Q: What does DFT-r2SCAN give for an O atom (bonded to 1 In, 1 Ga and 1 Zn; 3.99 Å from the defect) at an O vacancy (charge +2; the missing O was bonded to 2 In and 1 Ga; nearest metals In at 1.7 Å, Ga at 2.1 Å, In at 2.5 Å, Ga at 2.8 Å and Zn at 3.0 Å) in amorphous 2:3:1 indium-gallium-zinc oxide (remark: such values missed their lab check; a learned potential made the glass; includes a lasting rearrangement of the glass)?
A: The ¹⁷O quadrupole coupling C_Q (eQV_zz/h) is -5.17 MHz and the EFG tensor asymmetry is 0.88.

Q: What does LAK on r²SCAN geometries give for an O atom (bonded to 4 In; 3.94 Å from the defect) at an O vacancy holding two H (charge 0; as two H on metals; the missing O was bonded to 4 In; nearest metals In at 2.1 Å, In at 2.2 Å, In at 2.3 Å, In at 2.4 Å and Ga at 3.2 Å) in amorphous 4:1:1 indium-gallium-zinc oxide (remark: such values missed their lab check; a learned potential made the glass)?
A: The ¹⁷O quadrupole coupling C_Q (eQV_zz/h) is 1.60 MHz.

Q: What does LAK on r²SCAN geometries give for an O atom (bonded to 1 In and 2 Ga; 2.75 Å from the defect) at an O vacancy holding two H (charge +2; as one H on metal and a hydroxyl; the missing O was bonded to 2 Ga; nearest metals Ga at 1.8 Å, Ga at 2.0 Å, Ga at 2.7 Å, In at 3.3 Å and In at 3.5 Å) in a-In-Ga-O (cation ratio In:Ga = 1:2) (remark: such values missed their lab check; a learned potential made the glass)?
A: The ¹⁷O quadrupole coupling C_Q (eQV_zz/h) is 4.98 MHz.

Task: estimate the DFT-r2SCAN result for an O atom (bonded to 3 In and 1 Ga; to 2 In and 1 Ga without the defect; 3.12 Å from the defect) at an O vacancy with one H 2.9 Å away (charge -1; as H on metal; the missing O was bonded to 2 In, 1 Ga and 1 Zn; the metals nearest to the vacant site are Ga at 1.4 Å, In at 2.0 Å, In at 2.2 Å, Zn at 2.4 Å and Ga at 3.2 Å) in amorphous 3:1:1 indium-gallium-zinc oxide (remark: such values missed their lab check; a learned potential made the glass; the structure isn't a minimum in HSE06; it may ionize in a larger cell; metals trap two of the electrons, and in HSE06 such forms are almost never as stable as charge +1).
Answer: ¹⁷O quadrupole coupling C_Q (eQV_zz/h) 3.15 MHz and EFG tensor asymmetry 0.12

Task: estimate the DFT-r2SCAN result for an O atom (bonded to 3 In and 1 Zn; 2.85 Å from the defect) at interstitial H (charge -1; as a hydroxyl; nearest metals In at 2.4 Å, Zn at 2.5 Å, In at 2.7 Å, In at 2.9 Å and In at 2.9 Å) in a-In-Zn-O (cation ratio In:Zn = 5:1) (remark: such values missed their lab check; a learned potential made the glass; it may ionize in a larger cell; metals trap two of the electrons, and in HSE06 such forms are almost never as stable as charge +1).
Answer: ¹⁷O quadrupole coupling C_Q (eQV_zz/h) 2.76 MHz and EFG tensor asymmetry 0.63

Q: What does DFT-r2SCAN give for an O atom (bonded to 3 In and 1 Ga at 2.02 to 2.22 Å) in a-In-Ga-O (cation ratio In:Ga = 3:1) (non-defective cell, melt-quench realization 7) (remark: such values missed their lab check; a learned potential made the glass)?
A: The ¹⁷O quadrupole coupling C_Q (eQV_zz/h) is 3.26 MHz and the EFG tensor asymmetry is 0.57.

Task: estimate the LAK on r²SCAN geometries result for an O atom (neighbours Ga at 1.81 Å (which has 4 O), Zn at 1.97 Å (5 O), In at 2.12 Å (4 O); 3.86 Å from the defect) at interstitial H (charge -1; as H on metal; nearest metals In at 1.8 Å, In at 2.2 Å, Zn at 2.4 Å, Ga at 3.1 Å and Ga at 3.3 Å) in amorphous form of InGaZnO4 (remark: such values missed their lab check; a learned potential made the glass; usually not the lowest form at this charge; includes a lasting rearrangement of the glass).
Answer: ¹⁷O quadrupole coupling C_Q (eQV_zz/h) 5.16 MHz and EFG tensor asymmetry 0.40

Task: estimate the HSE06 on r²SCAN geometries result for an O atom (bonded to 1 In and 2 Zn; to 1 In and 3 Zn without the defect; 1.52 Å from the defect) at interstitial H (charge +1; as a hydroxyl; nearest metals Zn at 2.4 Å, Zn at 2.4 Å, Zn at 2.5 Å, In at 2.7 Å and Zn at 2.8 Å) in amorphous In-Ga-Zn oxide (In:Ga:Zn = 1:1:2) (remark: such values missed their lab check; a learned potential made the glass; includes a lasting rearrangement of the glass).
Answer: ¹⁷O quadrupole coupling C_Q (eQV_zz/h) 2.94 MHz

Task: estimate the DFT-r2SCAN result for an O atom (bonded to 2 In and 2 Zn; 3.37 Å from the defect) at an O vacancy (charge +2; the missing O was bonded to 1 In and 3 Zn; nearest metals Zn at 2.1 Å, Zn at 2.1 Å, In at 2.5 Å, Zn at 2.8 Å and In at 3.3 Å) in a-In-Zn-O (cation ratio In:Zn = 1:3) (remark: such values missed their lab check; a learned potential made the glass).
Answer: ¹⁷O quadrupole coupling C_Q (eQV_zz/h) 3.75 MHz and EFG tensor asymmetry 0.75

Q: What does HSE06 on r²SCAN geometries give for an O atom (bonded to 1 In and 4 Zn; 3.10 Å from the defect) at an O vacancy (charge 0; the missing O was bonded to 2 In and 1 Zn; nearest metals In at 2.0 Å, Zn at 2.3 Å, In at 2.6 Å, Zn at 2.6 Å and In at 3.0 Å) in amorphous 2:1:3 indium-gallium-zinc oxide (remark: such values missed their lab check; a learned potential made the glass; it may ionize in a larger cell)?
A: The ¹⁷O quadrupole coupling C_Q (eQV_zz/h) is -1.76 MHz.

Q: What does HSE06 on r²SCAN geometries give for an O atom (bonded to 1 In, 1 Ga and 2 Zn; to 1 In, 1 Ga and 1 Zn without the defect; 3.79 Å from the defect) at interstitial H (charge -1; as a hydroxyl; nearest metals Zn at 2.3 Å, Zn at 2.7 Å, Zn at 2.7 Å, Ga at 2.8 Å and In at 2.8 Å) in amorphous 1:1:4 indium-gallium-zinc oxide (remark: such values missed their lab check; a learned potential made the glass; metals trap two of the electrons, and in HSE06 such forms are almost never as stable as charge +1; includes a lasting rearrangement of the glass)?
A: The ¹⁷O quadrupole coupling C_Q (eQV_zz/h) is -2.66 MHz.

Q: What does DFT-r2SCAN give for an O atom (bonded to 2 Ga and 1 Zn at 1.80 to 2.02 Å) in a-Ga-Zn-O (cation ratio Ga:Zn = 1:1) (non-defective cell, melt-quench realization 6) (remark: such values missed their lab check; a learned potential made the glass; the sign means little, as η is near 1)?
A: The ¹⁷O quadrupole coupling C_Q (eQV_zz/h) is 4.38 MHz and the EFG tensor asymmetry is 0.93.

Task: estimate the DFT-r2SCAN result for an O atom (bonded to 4 In; 2.77 Å from the defect) at an O vacancy holding one H (charge +1; as H on metal; the missing O was bonded to 3 In; nearest metals In at 2.0 Å, In at 2.5 Å, In at 3.2 Å, In at 3.3 Å and Ga at 3.5 Å) in amorphous 3:2:1 indium-gallium-zinc oxide (remark: such values missed their lab check; a learned potential made the glass).
Answer: ¹⁷O quadrupole coupling C_Q (eQV_zz/h) -2.69 MHz and EFG tensor asymmetry 0.34

Task: estimate the LAK on r²SCAN geometries result for an O atom (bonded to 3 In and 1 Zn; 3.16 Å from the defect) at an O vacancy holding one H (charge +1; as H on metal; the missing O was bonded to 2 In and 1 Zn; nearest metals In at 2.0 Å, Zn at 2.1 Å, In at 2.1 Å, Zn at 2.9 Å and Ga at 3.6 Å) in amorphous 2:1:2 indium-gallium-zinc oxide (remark: such values missed their lab check; a learned potential made the glass).
Answer: ¹⁷O quadrupole coupling C_Q (eQV_zz/h) 2.11 MHz

Q: What does DFT-r2SCAN give for an O atom (bonded to 2 In, 1 Ga and 1 Zn at 1.83 to 2.28 Å) in amorphous 1:4:1 indium-gallium-zinc oxide (non-defective cell, melt-quench realization 7) (remark: such values missed their lab check; a learned potential made the glass)?
A: The ¹⁷O quadrupole coupling C_Q (eQV_zz/h) is -3.28 MHz and the EFG tensor asymmetry is 0.76.

Q: What does DFT-r2SCAN give for an O atom (bonded to 3 In and 1 Zn; 2.73 Å from the defect) at an O vacancy holding one H (charge -1; as H on metal; the missing O was bonded to 3 In; nearest metals In at 1.8 Å, In at 2.1 Å, In at 2.7 Å, In at 3.5 Å and In at 3.6 Å) in a-In-Zn-O (cation ratio In:Zn = 2:1) (remark: such values missed their lab check; a learned potential made the glass; it may ionize in a larger cell; metals trap two of the electrons, and in HSE06 such forms are almost never as stable as charge +1)?
A: The ¹⁷O quadrupole coupling C_Q (eQV_zz/h) is -2.10 MHz and the EFG tensor asymmetry is 0.63.

Task: estimate the DFT-r2SCAN result for an O atom (of a hydroxyl; neighbours Ga at 1.88 Å (which has 5 O), Zn at 2.01 Å (5 O); H at 0.972 Å; 0.97 Å from the defect) at interstitial H (charge -1; as a hydroxyl; nearest metals Ga at 2.4 Å, Zn at 2.5 Å, Zn at 2.7 Å, Ga at 3.2 Å and Ga at 3.2 Å) in amorphous Ga-Zn oxide (Ga:Zn = 2:1) (remark: such values missed their lab check; a learned potential made the glass; metals trap two of the electrons; the sign means little, as η is near 1).
Answer: ¹⁷O quadrupole coupling C_Q (eQV_zz/h) -6.08 MHz and EFG tensor asymmetry 0.90

Task: estimate the LAK on r²SCAN geometries result for an O atom (neighbours Ga at 1.91 Å (which has 4 O), In at 2.12 Å (5 O), In at 2.21 Å (5 O), In at 2.31 Å (6 O); 2.32 Å from the defect) at an O vacancy (charge 0; the missing O was bonded to 4 In; nearest metals In at 1.7 Å, In at 1.9 Å, In at 2.3 Å, In at 2.4 Å and Ga at 3.5 Å) in amorphous In-Ga oxide (In:Ga = 2:1) (remark: such values missed their lab check; a learned potential made the glass; it may ionize in a larger cell).
Answer: ¹⁷O quadrupole coupling C_Q (eQV_zz/h) 2.43 MHz and EFG tensor asymmetry 0.26

Q: What does HSE06 on r²SCAN geometries give for an O atom (bonded to 2 In and 2 Ga; 3.17 Å from the defect) at an O vacancy (charge +2; the missing O was bonded to 2 In, 1 Ga and 1 Zn; nearest metals In at 2.1 Å, Ga at 2.4 Å, In at 2.7 Å, Zn at 2.7 Å and In at 3.5 Å) in amorphous In-Ga-Zn oxide (In:Ga:Zn = 2:1:1) (remark: such values missed their lab check; a learned potential made the glass)?
A: The ¹⁷O quadrupole coupling C_Q (eQV_zz/h) is 2.88 MHz.

Task: estimate the LAK on r²SCAN geometries result for an O atom (bonded to 3 In and 1 Zn; 3.66 Å from the defect) at interstitial H (charge +1; as a hydroxyl; nearest metals In at 2.5 Å, Ga at 2.5 Å, In at 2.6 Å, In at 2.7 Å and Zn at 2.8 Å) in amorphous In-Ga-Zn oxide (In:Ga:Zn = 3:1:2) (remark: such values missed their lab check; a learned potential made the glass; the sign means little, as η is near 1).
Answer: ¹⁷O quadrupole coupling C_Q (eQV_zz/h) -1.92 MHz

Task: estimate the DFT-r2SCAN result for an O atom (bonded to 4 In at 2.14 to 2.32 Å) in amorphous In2O3 (defect-free, quenched sample 5) (remark: such values missed their lab check; a learned potential made the glass).
Answer: ¹⁷O quadrupole coupling C_Q (eQV_zz/h) -2.51 MHz and EFG tensor asymmetry 0.63

Task: estimate the HSE06 on r²SCAN geometries result for an O atom (bonded to 3 Ga at 1.88 to 1.92 Å) in amorphous In-Ga oxide (In:Ga = 1:5) (defect-free, quenched sample 6) (remark: such values missed their lab check; a learned potential made the glass).
Answer: ¹⁷O quadrupole coupling C_Q (eQV_zz/h) 6.72 MHz

Task: estimate the LAK on r²SCAN geometries result for an O atom (bonded to 1 In and 2 Ga; 1.74 Å from the defect) at an O vacancy holding two H (charge +2; as one H on metal and a hydroxyl; the missing O was bonded to 3 Ga; nearest metals Ga at 1.9 Å, Ga at 2.0 Å, Ga at 2.4 Å, In at 3.3 Å and Ga at 3.3 Å) in a-In-Ga-O (cation ratio In:Ga = 1:1) (remark: such values missed their lab check; a learned potential made the glass).
Answer: ¹⁷O quadrupole coupling C_Q (eQV_zz/h) -3.13 MHz

Task: estimate the LAK on r²SCAN geometries result for an O atom (bonded to 1 Ga and 2 Zn; to 1 Ga and 3 Zn without the defect; 1.76 Å from the defect) at interstitial H (charge +1; as a hydroxyl; nearest metals Zn at 2.2 Å, Zn at 2.4 Å, Ga at 2.4 Å, In at 2.7 Å and Zn at 2.8 Å) in amorphous 1:3:6 indium-gallium-zinc oxide (remark: such values missed their lab check; a learned potential made the glass).
Answer: ¹⁷O quadrupole coupling C_Q (eQV_zz/h) 3.00 MHz